Calculated properties

Compound & Symmetry & Case & Theory & VBM depth below vacuum [eV] \\
\hline
trigonal Ca2NCl & P-3m1, no. 164 & (11-20)-oriented surface, film 5.4 angstroms in thickness & HSE06@PBE & 3.29 \\